Relaxed structures from a DFT study of interstitial Mo in Al7BN8 (Cm)

They can include metastable forms and reference structures, such as a clean host or a free molecule. Learned potentials proposed many of the starting structures, and made any amorphous part.

A periodic cell (Al105B15MoN120, charge -2, atomic moments summing to 1.6 μB), relaxed in r2SCAN:
241
Lattice="9.7746 -9.1373 5.2844 -9.7746 -9.1373 -5.2844 4.8652 -9.1373 -10.5552" pbc="T T T"
Al 0.059 -22.849 -13.135
Al 0.06 -19.792 -13.135
N -1.865 -19.685 -13.078
N -1.849 -16.884 -13.068
Al -4.848 -16.731 -13.125
N 0.804 -21.321 -12.288
N 0.647 -18.274 -12.278
B -2.428 -18.238 -12.255
N -4.234 -15.216 -12.282
Al -2.394 -15.222 -12.28
N 0.799 -15.233 -12.321
N 2.966 -15.262 -10.781
N 2.98 -21.32 -10.681
N -1.884 -18.261 -10.678
N -1.908 -12.183 -10.686
Al 0.004 -18.269 -10.557
Al -4.896 -15.217 -10.563
N -1.758 -15.226 -10.554
Al 0.117 -15.236 -10.56
Al -0.005 -12.183 -10.56
N 3.139 -12.183 -10.555
N 3.108 -24.367 -10.527
Al 0.095 -21.32 -10.546
N 3.107 -18.273 -10.527
Al -2.392 -16.714 -9.651
Al -2.404 -13.739 -9.661
N 0.611 -13.696 -9.665
Al 2.495 -13.74 -9.74
N 5.559 -13.725 -9.688
N 0.611 -10.669 -9.665
Al 2.495 -10.626 -9.739
N 5.559 -10.642 -9.687
N 5.461 -25.942 -9.615
Al 2.485 -22.865 -9.649
N 5.485 -22.823 -9.646
N 0.599 -19.779 -9.643
Al 2.485 -19.775 -9.649
N 5.485 -19.818 -9.646
N 0.613 -16.769 -9.639
Al 2.494 -16.773 -9.634
N -4.266 -16.704 -9.639
N 5.461 -16.699 -9.615
N -4.279 -13.723 -9.647
N 3.203 -14.072 -8.08
N 3.203 -10.294 -8.08
Al 4.951 -22.846 -7.868
Al 0.059 -19.816 -7.864
Al 4.951 -19.794 -7.868
Al 0.067 -16.754 -7.86
Al 0.023 -13.76 -7.889
Al 5.026 -13.797 -7.921
Al -4.791 -13.684 -7.861
Al -4.791 -10.681 -7.861
Al 0.023 -10.606 -7.889
Al 5.025 -10.57 -7.92
N 3.035 -22.938 -7.811
N 7.914 -22.708 -7.817
N 7.914 -19.933 -7.817
N 3.035 -19.702 -7.811
N 3.015 -16.983 -7.769
Al 4.927 -16.772 -7.841
N -1.848 -16.639 -7.814
N 7.926 -16.62 -7.783
N -1.88 -13.871 -7.822
N 7.91 -13.818 -7.794
N -6.717 -10.812 -7.806
N -1.88 -10.495 -7.822
N 3.015 -7.382 -7.769
N 0.516 -12.183 -7.093
Mo 2.676 -12.183 -7.084
N 0.65 -21.321 -6.998
Al 2.49 -21.321 -6.984
N 5.704 -21.32 -7.021
B 7.336 -21.32 -7.015
N 10.422 -21.32 -7.001
N 0.808 -18.295 -7.021
B 2.459 -18.303 -7.02
N 5.541 -18.288 -6.997
Al 7.38 -18.282 -6.995
N 10.574 -18.271 -7.036
Al 2.498 -15.326 -6.957
N 5.745 -15.268 -6.993
B 7.347 -15.265 -6.971
N -4.065 -15.225 -7.019
B -2.443 -15.224 -7.016
N 0.652 -15.246 -6.992
N 10.422 -15.229 -6.994
B -7.284 -12.183 -7.025
N -4.174 -12.182 -6.999
Al -2.309 -12.183 -6.972
N 5.431 -12.183 -7.038
Al 7.326 -12.183 -6.989
N -4.065 -9.14 -7.019
B -2.443 -9.142 -7.016
N 0.652 -9.12 -6.992
N 5.745 -9.098 -6.993
Al 2.497 -9.039 -6.957
N 12.74 -18.241 -5.496
N 2.982 -18.32 -5.398
N -1.91 -15.233 -5.414
N 7.891 -15.242 -5.393
N -6.733 -12.183 -5.422
N -1.91 -9.133 -5.414
N 2.982 -6.046 -5.398
N 3.136 -21.32 -5.264
Al 5.01 -21.32 -5.265
Al 0.12 -18.289 -5.267
Al 4.878 -18.286 -5.278
N 8.017 -18.277 -5.269
Al 9.892 -18.267 -5.276
Al -0.015 -15.245 -5.276
Al 5.009 -15.25 -5.251
Al 9.778 -15.234 -5.273
Al -4.839 -12.183 -5.287
Al 0.25 -12.183 -5.255
N 7.987 -12.183 -5.267
N -6.616 -9.148 -5.251
Al -4.741 -9.141 -5.262
Al -0.015 -9.121 -5.277
Al 5.008 -9.116 -5.251
Al 0.12 -6.077 -5.267
N 3.137 -15.32 -5.215
N -1.713 -12.183 -5.229
B 2.807 -12.183 -5.225
Al 4.888 -12.183 -5.201
N 3.137 -9.046 -5.216
N 0.613 -19.833 -4.366
Al 2.496 -19.846 -4.363
N 5.496 -19.78 -4.363
Al 7.371 -19.763 -4.376
Al -2.39 -16.783 -4.391
N 0.611 -16.753 -4.359
N 5.508 -16.799 -4.354
Al 7.383 -16.789 -4.366
N 10.388 -16.734 -4.355
Al 12.269 -16.729 -4.35
N -4.251 -13.683 -4.354
Al -2.357 -13.668 -4.362
N 5.534 -13.726 -4.368
Al 7.384 -13.691 -4.369
N 10.374 -13.724 -4.359
N -4.251 -10.684 -4.354
Al -2.356 -10.698 -4.362
Al 7.384 -10.675 -4.369
Al -7.225 -10.65 -4.387
N 5.534 -10.639 -4.368
N -4.264 -7.591 -4.369
Al -2.39 -7.583 -4.391
N 0.61 -7.613 -4.359
N 0.613 -4.533 -4.366
Al 2.496 -4.519 -4.364
Al 2.494 -16.803 -4.339
N 0.57 -13.787 -4.305
N 0.57 -10.578 -4.305
Al -7.287 -7.685 -4.338
Al 2.494 -7.564 -4.34
Al 2.446 -13.937 -4.173
Al 2.446 -10.429 -4.173
N 3.265 -12.183 -3.851
N -1.85 -16.869 -2.556
Al 0.068 -16.783 -2.58
Al 4.95 -16.755 -2.577
Al 9.841 -16.749 -2.576
Al 4.885 -13.728 -2.608
Al 9.833 -13.688 -2.58
Al 4.885 -10.638 -2.608
Al -4.803 -7.63 -2.596
Al 0.068 -7.583 -2.58
Al 4.949 -7.61 -2.577
N -1.85 -7.497 -2.556
N -1.846 -4.688 -2.559
Al -4.809 -4.555 -2.602
Al 0.07 -4.569 -2.591
N 7.927 -16.864 -2.529
N 3.042 -16.728 -2.505
Al 0.061 -13.716 -2.539
N -1.852 -13.578 -2.499
N 7.922 -13.576 -2.528
N -1.852 -10.788 -2.499
N 7.923 -10.789 -2.528
Al 0.061 -10.65 -2.539
N 3.042 -7.638 -2.506
N 3.058 -4.417 -2.522
N 2.995 -14.084 -2.354
N 2.995 -10.281 -2.354
Al 2.552 -12.183 -1.883
N 5.681 -12.183 -1.767
B -2.421 -6.121 -1.751
N 0.84 -3.046 -1.753
N 0.664 -18.297 -1.725
Al 2.507 -18.324 -1.689
N 0.784 -15.283 -1.696
Al -2.377 -15.232 -1.707
N 5.537 -15.234 -1.722
Al 7.372 -15.221 -1.715
N 10.582 -15.208 -1.737
B 12.234 -15.2 -1.736
B -2.424 -12.183 -1.713
N 0.686 -12.183 -1.741
B 7.318 -12.183 -1.745
Al -2.377 -9.134 -1.707
N 0.784 -9.083 -1.697
N 5.537 -9.132 -1.722
Al 7.372 -9.144 -1.715
N 0.664 -6.069 -1.725
Al 2.507 -6.042 -1.689
Al -2.374 -3.045 -1.732
B 2.455 -15.298 -1.638
B 2.454 -9.067 -1.638
N 3.124 -12.183 -0.052
N 7.856 -12.183 -0.137
N 2.972 -15.291 -0.042
Al 0.118 -15.25 0.041
Al 4.87 -15.24 -0.005
N 8.019 -15.222 0.01
Al 0.028 -12.183 -0.022
Al 4.995 -12.183 -0.013
Al 9.755 -12.183 -0.003
Al 0.118 -9.116 0.041
N 2.972 -9.075 -0.042
Al 4.87 -9.126 -0.006
N 8.019 -9.143 0.01
Al 0.001 -6.075 -0.013
N 3.158 -6.081 0.033
Al 5.033 -6.088 0.023
Al 0.162 -3.046 0.007
Al 0.001 -0.016 -0.013
Al 2.504 -13.672 0.874
N 5.489 -13.728 0.901
Al 7.369 -13.733 0.893
Al 2.504 -10.694 0.874
N 5.489 -10.638 0.901
Al 7.37 -10.632 0.893
N 5.511 -7.638 0.915
Al 2.487 -7.544 0.947
Al 2.55 -4.579 0.897
Al 4.965 -10.674 2.683
Al 9.844 -10.66 2.693
N 7.929 -10.54 2.726
Al 4.972 -7.599 2.688
B 7.354 -9.108 3.534

A periodic cell (Al105B15MoN120, charge -3, atomic moments summing to 2.3 μB), relaxed in r2SCAN:
241
Lattice="9.7746 -9.1373 5.2844 -9.7746 -9.1373 -5.2844 4.8652 -9.1373 -10.5552" pbc="T T T"
N -1.818 -19.666 -13.09
N -1.844 -16.881 -13.077
Al -4.849 -16.752 -13.126
N 0.817 -21.32 -12.295
B -2.417 -18.254 -12.265
N 0.662 -18.266 -12.28
N -4.237 -15.225 -12.29
Al -2.397 -15.227 -12.289
N 0.797 -15.23 -12.326
N 2.96 -15.255 -10.78
N 2.985 -21.321 -10.68
N -1.874 -18.264 -10.685
N -1.915 -12.183 -10.692
Al 0.011 -18.27 -10.563
Al -4.899 -15.223 -10.57
N -1.761 -15.233 -10.563
Al 0.115 -15.239 -10.566
Al -0.011 -12.183 -10.56
N 3.141 -12.183 -10.567
N 3.111 -24.375 -10.523
Al 0.123 -21.32 -10.546
N 3.111 -18.265 -10.523
N 5.486 -22.826 -9.65
N 5.486 -19.816 -9.65
N -4.27 -16.712 -9.651
Al -2.396 -16.722 -9.66
N -4.283 -13.724 -9.659
Al -2.409 -13.748 -9.671
N 0.598 -13.7 -9.67
Al 2.488 -13.725 -9.723
N 5.57 -13.722 -9.694
N 0.599 -10.666 -9.67
Al 2.489 -10.641 -9.724
N 5.57 -10.645 -9.695
N 5.462 -25.948 -9.616
Al 2.495 -22.87 -9.649
N 0.614 -19.776 -9.644
Al 2.496 -19.771 -9.65
N 0.612 -16.77 -9.641
Al 2.495 -16.763 -9.63
N 5.462 -16.693 -9.617
N 3.223 -14.072 -8.092
N 3.224 -10.295 -8.092
Al 4.954 -22.852 -7.872
Al 0.061 -19.816 -7.869
Al 4.954 -19.789 -7.872
Al 0.063 -16.758 -7.863
Al -0.005 -13.773 -7.898
Al 5.027 -13.754 -7.916
Al -4.778 -13.683 -7.866
Al -4.778 -10.682 -7.867
Al -0.005 -10.593 -7.898
Al 5.028 -10.612 -7.916
N 3.04 -22.939 -7.813
N 7.91 -22.711 -7.826
N 7.911 -19.93 -7.825
N 3.04 -19.702 -7.813
N 3.013 -16.976 -7.768
Al 4.925 -16.752 -7.842
N -1.853 -16.652 -7.822
N 7.931 -16.622 -7.793
N -1.905 -13.903 -7.835
N 7.957 -13.837 -7.806
N -6.708 -10.816 -7.809
N -1.905 -10.463 -7.834
N 3.013 -7.391 -7.767
N 0.322 -12.183 -7.091
N 5.6 -12.183 -7.089
N 0.656 -21.321 -7.003
Al 2.496 -21.321 -6.989
N 5.704 -21.32 -7.029
B 7.334 -21.32 -7.02
N 10.419 -21.321 -7.003
N 0.811 -18.298 -7.025
B 2.46 -18.3 -7.016
N 5.538 -18.279 -7.005
Al 7.378 -18.276 -7.004
N 10.572 -18.273 -7.041
N 0.645 -15.251 -6.996
Al 2.497 -15.302 -6.966
N 5.755 -15.252 -7.002
N -4.074 -15.236 -7.026
B -2.455 -15.233 -7.03
B 7.358 -15.249 -6.98
N 10.436 -15.237 -6.996
B -7.277 -12.183 -7.026
N -4.147 -12.183 -7.011
Al -2.255 -12.183 -6.98
Mo 2.52 -12.183 -7.044
Al 7.424 -12.183 -7.008
N -4.074 -9.13 -7.026
B -2.455 -9.133 -7.03
N 0.645 -9.116 -6.996
Al 2.497 -9.066 -6.965
N 5.755 -9.114 -7.002
N 12.735 -18.249 -5.495
N 2.98 -18.321 -5.402
N -1.914 -15.24 -5.418
N 7.9 -15.239 -5.4
N -6.716 -12.183 -5.427
N -1.914 -9.127 -5.418
N 2.98 -6.045 -5.402
N 3.135 -21.32 -5.267
Al 5.008 -21.32 -5.273
Al 0.118 -18.293 -5.272
Al 4.876 -18.28 -5.286
N 8.013 -18.27 -5.278
Al 9.89 -18.264 -5.281
Al -0.02 -15.248 -5.28
Al 5.005 -15.234 -5.263
Al 9.785 -15.233 -5.278
Al -4.818 -12.183 -5.3
Al 4.956 -12.183 -5.322
N 8.027 -12.183 -5.264
N -6.616 -9.15 -5.259
Al -4.743 -9.137 -5.269
Al -0.019 -9.119 -5.28
Al 5.005 -9.132 -5.263
Al 0.118 -6.074 -5.272
N 3.132 -15.321 -5.22
N -1.738 -12.183 -5.209
Al 0.217 -12.183 -5.244
B 2.927 -12.183 -5.199
N 3.132 -9.046 -5.22
N 0.618 -19.834 -4.37
Al 2.502 -19.845 -4.363
N 5.492 -19.779 -4.375
Al 7.365 -19.756 -4.386
Al -2.391 -16.788 -4.395
N 0.606 -16.758 -4.363
N 5.505 -16.791 -4.366
Al 7.379 -16.781 -4.376
N 10.387 -16.733 -4.356
N -4.245 -13.688 -4.365
Al -2.357 -13.676 -4.362
N 5.543 -13.713 -4.385
Al 7.39 -13.685 -4.378
N 10.389 -13.727 -4.359
Al -7.216 -10.652 -4.387
N -4.245 -10.678 -4.364
Al -2.357 -10.691 -4.361
N 5.543 -10.653 -4.385
Al 7.39 -10.68 -4.378
N -4.265 -7.587 -4.377
Al -2.391 -7.578 -4.395
N 0.606 -7.609 -4.363
N 0.618 -4.532 -4.37
Al 2.502 -4.521 -4.363
Al 2.491 -16.799 -4.346
Al 12.27 -16.74 -4.345
N 0.552 -13.791 -4.306
N 0.552 -10.575 -4.306
Al -7.288 -7.69 -4.344
Al 2.491 -7.567 -4.346
Al 2.435 -13.916 -4.196
Al 2.435 -10.45 -4.196
N 3.224 -12.183 -3.771
N -1.847 -16.875 -2.559
Al 0.069 -16.788 -2.582
Al 4.943 -16.746 -2.589
Al 9.838 -16.745 -2.579
Al -4.779 -13.721 -2.59
Al 4.86 -13.708 -2.639
Al 9.835 -13.688 -2.584
Al 4.86 -10.659 -2.639
Al -4.779 -10.645 -2.59
Al -4.8 -7.628 -2.603
Al 0.068 -7.577 -2.582
Al 4.943 -7.619 -2.589
N -1.848 -7.491 -2.559
N -1.847 -4.686 -2.565
Al -4.813 -4.553 -2.607
Al 0.07 -4.567 -2.596
N 7.921 -16.852 -2.537
N 3.04 -16.745 -2.515
Al 0.065 -13.722 -2.538
N -1.85 -13.583 -2.497
N 7.926 -13.572 -2.534
N -1.85 -10.783 -2.497
N 7.927 -10.794 -2.534
Al 0.064 -10.644 -2.538
N 3.039 -7.621 -2.515
N 3.067 -4.413 -2.524
N 2.98 -14.108 -2.363
N 2.98 -10.258 -2.362
Al 2.542 -12.183 -1.912
N 5.685 -12.183 -1.775
B 7.315 -12.183 -1.752
B -2.423 -6.113 -1.754
N 0.845 -3.046 -1.76
N 0.662 -18.302 -1.726
Al 2.506 -18.333 -1.694
N 0.777 -15.292 -1.695
Al -2.366 -15.24 -1.704
N 5.527 -15.221 -1.738
Al 7.362 -15.212 -1.726
N 10.585 -15.206 -1.74
B 12.234 -15.204 -1.732
B -2.417 -12.183 -1.717
N 0.676 -12.183 -1.741
Al 7.362 -9.154 -1.726
Al -2.366 -9.125 -1.705
N 0.777 -9.074 -1.695
N 5.527 -9.146 -1.738
N 0.662 -6.064 -1.726
Al 2.506 -6.033 -1.693
Al -2.377 -3.045 -1.735
B 2.452 -15.308 -1.641
B 2.452 -9.058 -1.64
N 2.969 -15.297 -0.053
N 3.12 -12.183 -0.071
N 7.857 -12.183 -0.138
N 2.969 -9.07 -0.053
Al 0.119 -15.258 0.043
Al 4.868 -15.237 -0.019
N 8.016 -15.22 0.001
Al 0.031 -12.183 -0.023
Al 4.992 -12.183 -0.027
Al 9.757 -12.183 -0.008
Al 0.119 -9.108 0.043
Al 4.869 -9.129 -0.018
N 8.016 -9.146 0.001
Al -0.004 -6.065 -0.009
N 3.159 -6.08 0.026
Al 5.032 -6.093 0.015
Al 0.166 -3.046 0.003
Al -0.004 -0.027 -0.009
Al 2.506 -13.674 0.86
N 5.486 -13.726 0.895
Al 7.367 -13.734 0.887
Al 2.506 -10.693 0.861
N 5.486 -10.64 0.896
Al 7.367 -10.632 0.887
N 5.51 -7.642 0.908
Al 2.487 -7.54 0.941
Al 2.559 -4.577 0.898
Al 4.962 -10.675 2.678
Al 9.845 -10.662 2.689
N 7.928 -10.542 2.72
Al 4.975 -7.601 2.682
B 7.352 -9.116 3.531

A periodic cell (Al105B15MoN120, charge -1, atomic moments summing to 0.9 μB), relaxed in r2SCAN with forces of up to 0.23 eV/Å left:
241
Lattice="9.7746 -9.1373 5.2844 -9.7746 -9.1373 -5.2844 4.8652 -9.1373 -10.5552" pbc="T T T"
Al 0.052 -22.85 -13.131
Al 0.052 -19.792 -13.131
N -1.871 -19.682 -13.078
N -1.852 -16.882 -13.064
Al 0.061 -16.77 -13.143
Al -4.845 -16.723 -13.123
Al 0.059 -13.694 -13.143
N 0.801 -21.321 -12.287
N 0.645 -18.278 -12.273
B -2.429 -18.236 -12.253
N -4.236 -15.214 -12.274
Al -2.397 -15.223 -12.269
N 0.802 -15.238 -12.311
N 2.975 -15.279 -10.773
N 2.975 -21.32 -10.68
N -1.888 -18.261 -10.675
N -1.914 -12.183 -10.671
Al 0 -18.272 -10.553
Al -4.901 -15.218 -10.557
Al 0.106 -15.245 -10.557
Al -0.013 -12.183 -10.553
N 3.11 -24.359 -10.526
Al 0.097 -21.32 -10.541
N 3.11 -18.282 -10.526
N -1.765 -15.23 -10.544
N 3.121 -12.183 -10.513
Al 2.479 -13.775 -9.761
Al 2.479 -10.591 -9.76
Al -2.417 -13.743 -9.657
N 0.605 -13.704 -9.664
N 5.546 -13.734 -9.679
N 0.605 -10.663 -9.664
N 5.545 -10.633 -9.679
N 5.463 -25.93 -9.614
Al 2.481 -22.863 -9.643
N 5.484 -22.82 -9.634
N 0.595 -19.78 -9.636
Al 2.481 -19.777 -9.643
N 5.484 -19.821 -9.634
N 0.611 -16.773 -9.634
Al 2.491 -16.789 -9.633
N -4.274 -16.708 -9.633
Al -2.398 -16.717 -9.644
N 5.464 -16.712 -9.615
N -4.29 -13.724 -9.643
N 3.186 -14.048 -8.062
N 3.186 -10.318 -8.062
Al 4.947 -22.844 -7.858
Al 0.059 -19.816 -7.855
Al 4.947 -19.796 -7.858
Al 9.834 -19.81 -7.859
Al 0.062 -16.757 -7.856
Al 9.836 -16.734 -7.859
Al -0.005 -13.771 -7.895
Al 5.034 -13.799 -7.906
Al -4.8 -13.686 -7.857
Al -4.8 -10.679 -7.857
Al -0.004 -10.595 -7.896
Al 5.034 -10.567 -7.906
N 3.031 -22.942 -7.803
N 7.916 -22.71 -7.797
N 7.916 -19.931 -7.797
N 3.031 -19.7 -7.804
N 3.016 -16.98 -7.768
Al 4.93 -16.781 -7.839
N -1.852 -16.639 -7.807
N 7.923 -16.622 -7.779
N -1.9 -13.878 -7.819
N 7.904 -13.822 -7.794
N -6.725 -10.806 -7.8
N -1.9 -10.488 -7.819
N 3.016 -7.386 -7.768
Mo 2.614 -12.183 -7.269
N 0.453 -12.183 -7.108
N 0.648 -21.321 -6.99
Al 2.487 -21.321 -6.977
N 5.703 -21.32 -7.011
B 7.335 -21.32 -6.999
N 10.423 -21.321 -6.988
N 0.807 -18.293 -7.015
B 2.456 -18.301 -7.015
N 5.538 -18.29 -6.989
Al 7.377 -18.28 -6.984
N 10.576 -18.266 -7.027
Al 2.49 -15.333 -6.955
N 5.74 -15.273 -6.988
B 7.346 -15.268 -6.968
N -4.073 -15.227 -7.012
B -2.452 -15.222 -7.014
N 0.648 -15.244 -6.994
N 10.419 -15.227 -6.988
B -7.296 -12.183 -7.016
N -4.19 -12.183 -6.997
Al -2.328 -12.183 -6.978
N 5.444 -12.183 -7.035
Al 7.337 -12.184 -6.99
N -4.074 -9.139 -7.012
B -2.452 -9.144 -7.013
N 0.648 -9.122 -6.994
N 5.739 -9.093 -6.988
Al 2.49 -9.033 -6.955
N 12.749 -18.225 -5.488
B 2.803 -12.184 -5.454
N 2.978 -18.306 -5.39
N -1.912 -15.227 -5.406
N 7.886 -15.243 -5.39
N -6.75 -12.183 -5.417
N -1.912 -9.139 -5.406
N 2.978 -6.06 -5.39
N 3.129 -21.32 -5.256
Al 5.001 -21.32 -5.259
Al 0.124 -18.283 -5.259
Al 4.873 -18.285 -5.273
N 8.009 -18.274 -5.26
Al 9.88 -18.258 -5.272
Al -0.015 -15.235 -5.278
Al 9.775 -15.232 -5.269
Al -4.855 -12.183 -5.285
Al 0.167 -12.183 -5.276
N 7.987 -12.183 -5.264
N -6.625 -9.141 -5.252
Al -4.751 -9.138 -5.257
Al -0.015 -9.132 -5.278
Al 0.124 -6.084 -5.259
N 3.134 -15.279 -5.213
Al 5.012 -15.248 -5.244
N -1.749 -12.183 -5.228
Al 4.911 -12.183 -5.199
N 3.133 -9.087 -5.213
Al 5.011 -9.119 -5.244
N 0.611 -19.83 -4.359
Al 2.493 -19.842 -4.358
N 5.485 -19.779 -4.358
Al 7.357 -19.76 -4.372
Al -2.39 -16.779 -4.384
Al 7.378 -16.786 -4.358
N 0.614 -16.737 -4.357
N -4.269 -13.684 -4.351
Al -2.383 -13.671 -4.36
N 5.534 -13.723 -4.356
Al 7.391 -13.691 -4.363
N 10.37 -13.724 -4.351
N -4.269 -10.683 -4.351
Al -2.384 -10.695 -4.359
Al 7.391 -10.675 -4.363
Al -7.232 -10.644 -4.387
N 5.534 -10.643 -4.355
N -4.266 -7.594 -4.36
Al -2.39 -7.587 -4.383
N 0.613 -7.629 -4.357
N 0.611 -4.537 -4.359
Al 2.493 -4.524 -4.358
Al 2.497 -16.781 -4.338
N 5.501 -16.796 -4.349
N 10.386 -16.73 -4.35
Al 12.266 -16.714 -4.349
N 0.592 -13.757 -4.327
N 0.592 -10.61 -4.327
Al -7.286 -7.676 -4.338
Al 2.496 -7.585 -4.339
Al 2.453 -13.915 -4.146
N 3.208 -12.183 -4.091
Al 2.453 -10.451 -4.146
Al 0.073 -16.77 -2.578
Al 4.952 -16.753 -2.569
Al 9.836 -16.747 -2.572
Al 0.055 -13.704 -2.551
Al 4.927 -13.738 -2.583
Al 9.833 -13.688 -2.571
Al 0.055 -10.663 -2.551
Al 4.926 -10.627 -2.583
Al 0.073 -7.597 -2.578
Al 4.952 -7.613 -2.57
Al 0.072 -4.574 -2.584
N -1.847 -16.864 -2.549
N 7.923 -16.864 -2.522
N 3.045 -16.693 -2.501
N -1.853 -13.579 -2.507
N 7.92 -13.576 -2.519
N -1.853 -10.788 -2.507
N 7.92 -10.79 -2.519
N 3.045 -7.674 -2.502
N -1.847 -7.502 -2.549
N -1.843 -4.688 -2.538
N 3.05 -4.423 -2.515
N 3.019 -14.018 -2.347
N 3.019 -10.349 -2.348
Al 2.533 -12.184 -1.793
N 5.679 -12.183 -1.753
N 0.667 -18.285 -1.726
Al 2.508 -18.306 -1.692
N 0.795 -15.258 -1.704
Al -2.38 -15.229 -1.704
N 5.545 -15.24 -1.705
Al 7.38 -15.225 -1.701
N 10.581 -15.211 -1.731
B 12.231 -15.202 -1.73
B -2.428 -12.183 -1.713
N 0.677 -12.184 -1.729
B 7.327 -12.183 -1.733
Al -2.38 -9.138 -1.704
N 0.795 -9.109 -1.704
N 5.545 -9.125 -1.705
Al 7.381 -9.141 -1.702
B -2.418 -6.13 -1.746
N 0.667 -6.082 -1.726
Al 2.508 -6.061 -1.692
Al -2.375 -3.046 -1.713
N 0.828 -3.046 -1.742
B 2.466 -15.263 -1.631
B 2.465 -9.104 -1.631
N 7.855 -12.183 -0.128
Al 0.01 -18.277 -0.014
N 2.974 -15.276 -0.042
Al 0.12 -15.238 0.039
Al 4.875 -15.24 0.01
N 8.022 -15.225 0.024
Al 0.019 -12.184 -0.007
N 3.127 -12.184 -0.005
Al 5.001 -12.183 0.01
Al 9.756 -12.183 0.006
Al 0.12 -9.129 0.039
N 2.974 -9.091 -0.043
Al 4.875 -9.127 0.01
N 8.023 -9.14 0.023
Al 0.01 -6.089 -0.015
N 3.15 -6.089 0.033
Al 5.024 -6.091 0.027
Al 0.155 -3.046 0.02
Al 2.502 -13.674 0.905
N 5.495 -13.73 0.915
Al 7.375 -13.735 0.907
Al 2.502 -10.693 0.905
N 5.495 -10.636 0.915
Al 7.376 -10.631 0.907
Al 2.488 -7.553 0.947
N 5.509 -7.635 0.924
Al 2.543 -4.586 0.897
Al 9.847 -10.655 2.7
N 7.932 -10.541 2.746
B 7.356 -9.099 3.539
